Calculated properties

PBE+U gives V3Sb2O8 (P2_1/c, No. 14) a highest spin magnetic moment among all atomic sites of 2.580 μ_B.
PBE+U predicts that Ir9Gd4Ge5 (R-3m, No. 166) has a highest spin magnetic moment among all atomic sites of 6.900 μ_B.
PBEsol predicts that Cr3Li2TeO8 (R-3m, No. 166) has a highest spin magnetic moment among all atomic sites of 2.671 μ_B.
r²SCAN predicts that TaFeO4 (P2_1/c, No. 14) (remark: not the ground state) has a highest spin magnetic moment among all atomic sites of 4.161 μ_B. When TaFeO4 (P42/mnm) is measured, the ordered moment is 2.96 μB (for Fe, 77 K).
HSE06 gives GaSc3Cu2O8 (R-3m, No. 166) (biaxially strained by +3% in the (11-20) plane) a highest spin magnetic moment among all atomic sites of 0.797 μ_B.
PBE gives LiPrOS (P4/nmm, No. 129) a highest spin magnetic moment among all atomic sites of 1.942 μ_B.
PBEsol predicts that NiO (R-3m, No. 166) (+1.5% strain applied along the [11-20] axis) has a highest spin magnetic moment among all atomic sites of 1.266 μ_B, a total energy per atom referenced to zero strain of 1.098 meV/atom and an applied uniaxial stress (σ > 0 for tension) of 2.633 GPa. In experiments on unstrained NiO (rhombohedral, R-3m), the ordered moment is 2 μB (for Ni, neutron diffraction).
PBE+U gives LaBCrO5 (P3_1, No. 144) a highest spin magnetic moment among all atomic sites of 2.010 μ_B.